Computed values

| Formula | Symmetry | System | Method | Result | observed |
|---|---|---|---|---|---|
| rock salt KBr | Fm-3m | at 6 GPa | GW (G₀W₀@LDA) | calculated lowest direct bandgap 7.580 eV | KBr (Fm-3m) at ambient pressure: band gap = 7.5 eV |
| rhombohedral K₂MgC₂O₆ | R-3m | - | r²SCAN | E_f -2.1 eV per atom | - |
| In2PN | P-4m2 | - | PBEsol | average volume per atom 20 Å³/atom | - |
| tetragonal WNbSi₄ (tungsten niobium silicide) | P4/mmm | - | PBEsol | mean density of states in a window of roughly ±0.2 eV centred on E_F 0.238 states/eV per atom; arithmetic mean of the Voigt and Reuss shear moduli 169.9 GPa; E_Hill 400.4 GPa; single-crystal elastic constant C11 340.7 GPa; single-crystal elastic constant C12 147.4 GPa; single-crystal elastic constant C13 105.0 GPa | - |